Computed values

compound; symmetry; system; method; remark; surface energy [J/m²]
ScAu₂Zn₂Ga(101̄0) surface; P3̄m1; 11.6 Å thin film; PBEsol; -; 1.23
Co₂Pt₂NiAl(010) surface; C2/m; 7.4 Å thin film; r2SCAN; -; 2.06
Ti₅Mo(001) surface; P1̄; 13.2 Å thin film; HSE06; doubtful: it includes the strain energy of another functional's geometry; 2.07
Bi₃Se₃O(0001) surface; P6₃/m; 9.0 Å thin film; r2SCAN; -; 0.19
CsAgBr2; P4/nmm; (001) surface, 10.1 Å film; LDA; doubtful: it includes the strain energy of another functional's geometry; 0.11
Rb₂AgBiCl₆(100) surface; I4/m; 7.3 Å thin film; r2SCAN; -; 0.22
Sr2PdNiAs4; Amm2; (110) surface, 7.8 Å film; SevenNet-l3i5 (machine-learned potential); -; 0.50
Cs₂SbOF₅(100) surface; I4mm; 9.5 Å thin film; SevenNet-0 (machine-learned potential); -; 0.12